DFT results

tetragonal CdMg5O6 (P4/mmm, No. 123) by HSE06 => theoretical minimum direct band gap 4.587 eV